SiO2 on Si0.75Ge0.25(110) strained to Si, Si dangling bond (backed by three Si, a centre of the Pb family) near the interface, 0.7 Å into the Si0.75Ge0.25 from interface 2, total charge 0, reaction: Si• + HF → Si-F + H by r2SCAN (remark: one path at one site in one model; the released atom ends up bonded, not free; not checked against measurements) -> initial-state energy relative to the isolated neutral dangling bond and gas-phase HF 0.26 eV, energy of the transition state with respect to the neutral dangling bond plus free HF 1.20 eV, EFS relative to neutral DB + HF(g) -0.03 eV
dangling bond on a Si atom with two Si-Ge bonds and one Si-O bond near the interface of a HfO₂/SiO₂ gate stack on Si₀.₇₅Ge₀.₂₅(001) pseudomorphically strained to Si, 0.4 Å into the Si0.75Ge0.25 from interface 4, the lower (001) face of Si0.75Ge0.25 against SiO2, total charge 0, reaction: Si• + HF → Si-F + H by RPBE (remark: one path at one site in one model; the released atom ends up bonded, not free; an end point may not be fully relaxed; the path dips below its start; not checked against measurements) -> initial-state energy relative to the isolated neutral dangling bond and gas-phase HF -0.29 eV